{"formula": "KLi₂SiF₈", "sg": "P-1, triclinic", "xc": "r2SCAN", "net spin moment [μB per atom]": 0.08}